* free-standing (001) slab of antipolar orthorhombic (Pbca) HfO₂ with 6 cation layers, Miller indices referred to a 10.0 × 5.2 × 5.0 Å cell, NH substituted for O, 2 per 52 Å² surface cell on each side: r²SCAN+rVV10 (remark: not checked against measurements; sensitive to the arrangement of H) magnitude of the vacuum potential step across the slab 0.00 eV, ΔIP vs. bare film (bulk VBM reference, mean of both surfaces) -1.05 eV
* α-cristobalite SiO₂(101) surface with a single-silanol density of 4.9 nm⁻², reaction O-H* + SiMe3(NEt2) → O-SiMe2(NEt2)* + CH4 (first ligand exchange), lateral cell area of 1.63 nm²: ωB97M-V//r²SCAN+rVV10 (remark: not checked against measurements) E_ads before reaction (negative = bound) -0.96 eV, reaction energy from separated reactants to separated products -1.90 eV, energy of the separated products relative to the separated reactants, at the best site found -2.04 eV, ΔE_rxn from the separated reactants to the adsorbed products, prior to desorption -2.12 eV, product desorption energy 0.22 eV
* bare Ru(0001), C atom (bonded to H, C and S, and to Ru of the surface; one of 2 alike) of intact adsorbed thiophene, coverage 0.99 per nm²: PBEsol ΔSCF on r²SCAN+rVV10 geometries (remark: not checked against measurements; at best metastable, as a reacted form is lower) core-level C 1s binding-energy shift (relative to C bonded to H, C and S in gaseous thiophene, after adding the adsorbate-free surface's work function) -1.08 eV
* H₂O(a) + Cl(a) → HCl(a) + OH(a) on CoSi₂(111) (Si-terminated): rev-vdW-DF2 (remark: this method missed its lab check; a lower minimum lies just before the saddle; no saddle was found on the path; the top lies below the separated reactants or products) activation energy along the proposed path, from separately adsorbed reactants 0.20 eV
* Mo(110)-(2×1)-O (θ = 1/2, 3-fold hollow sites), O atom (bonded to C; O-C 1.14 Å; one of 3 alike) of intact adsorbed Mo(CO)6, at a coverage of 0.89/nm²: RPBE ΔSCF on r²SCAN+rVV10 geometries (remark: not checked against measurements; at best metastable, as a reacted form is lower) O 1s binding energy plus the adsorbate-free surface's work function, minus the 1s binding energy of O bonded to C in gaseous hexacarbonylmolybdenum -1.95 eV
* reaction [Cu(C₂H₈N₂)(H₂O)]⁺(aq) ⇌ [Cu(C₂H₈N₂)(OH)](aq) + H⁺(aq), ligand, in any protonation state: ethylenediamine: ωB97M-V/SMD//B3LYP-D4 with 12 explicit outer waters (remark: this method missed its lab check; the method's mean absolute error on like measurements is 1.6 log units) acid dissociation constant (pKa) at 25 °C 8.4, standard Gibbs free energy of reaction at 25 °C 47.8 kJ mol⁻¹
* amorphous Si3N4, reaction Si-N + H2S → Si-SH + H-N of one molecule with one Si-N bond, at one 1.81 Å bond picked as typical, with the attacked Si bonded to 4 N, and the leaving N to 3 Si at angles of 114° and 125° to the bond: r²SCAN+rVV10 (remark: not checked against measurements; a learned potential made the glass; other bonds change too) E(pre-reaction complex) − E(empty glass) − E(free molecule) 3.85 eV
* Si(001)-(2×1) with all other surface sites capped by H, reaction Ge2H6(g) → GeH3* + GeH3* (dissociative adsorption) at the two atoms of one dimer (bare Si and bare Si), lateral cell area of 2.36 nm²: r²SCAN+rVV10 zero-point energy correction to the adsorption energy before reaction 0.01 eV, ZPE(product) − ZPE(separated reactants) 0.03 eV
* aqueous cleavage of the Si-N bond of Si(NHSiH3)2(OH)-NHSiH3 (a cluster model of silicon nitride) by water (helped by NH4⁺), associative attack at 1 molar etchant, with 3 more water molecules included explicitly: ωB97M-V/C-PCM//B3LYP-D4 (remark: this method missed its lab check) Gibbs free energy of association of the separated reactants into the reactant complex at 25 °C 27.3 kJ mol⁻¹, Gibbs energy of activation for TS1 measured from the separated reactants (Si-O formation and H transfer, 25 °C) 89.6 kJ mol⁻¹, ΔG of the first intermediate (adduct) vs. separated reactants at 25 °C 45.1 kJ mol⁻¹, second-intermediate free energy referenced to the free reactants (adduct, 25 °C) 39.4 kJ mol⁻¹, G(product complex) − G(separated reactants) at 25 °C -3.7 kJ mol⁻¹
* regular In-O bond near the a-HfO₂/a-In₂O₃ interface, 0.5 Å into the amorphous In2O3 from interface 1, total charge 0, reaction: among the atoms of In-O + H2, a step that breaks In-O, In-O, In-O, In-O, In-O, In-O and H-H and forms In-O, In-O, In-O, In-H, In-H, In-O, In-O, In-O and O-H: r²SCAN+rVV10 (remark: one path at one site in one model; not checked against measurements) EFS − EIS -0.66 eV
* gaseous ZnEtI, name: ethyliodozinc: B2GP-PLYP-D3(BJ)//ωB97X-D3(BJ) (remark: not checked against measurements; probably a little low, as the bonds to iodine come out too short) E(neutral) − E(anion) at the anion's equilibrium geometry 1.35 eV
* [Co(C₂H₂N₃)(H₂O)₅]+ (solvent: water), octahedral, quartet, ligand bound by 1 ring N; ligand, in any protonation state: 1,2,3-triazole: ωB97M-V/SMD//B3LYP-D4 with 12 explicit outer waters combined IAO charge of all outer-sphere H2O molecules 0.25 e